Calculated properties

Formula & Symmetry & Case & Method & Remark & Average mass-only phonon-defect scattering rate at 1.5 THz [ns⁻¹] \\
\hline
ZnInGaO$_{4}$ & R3m & Nb substitutional on Zn (Nb$_{Zn}$), modeled as ordered, q = +3 defects at 1E20/cm³, no phonon scattering by electrons or holes & HSE06 (partly with r2SCAN force constants) + T-matrix and Boltzmann transport & the same calculation in r2SCAN missed its lab check on dopants that give free carriers; the real, disordered material conducts heat much less well & 0.11 \\